Computed values

With r2SCAN meta-GGA, we obtain for ScPdZnSi2 (space group I-4m2) a volume of 15.8 Å³/atom.